ordered In0.5Ga0.25Al0.25N (space group Pm) was studied in HSE06@PBE, where its theoretical band gap equals 1.6 eV.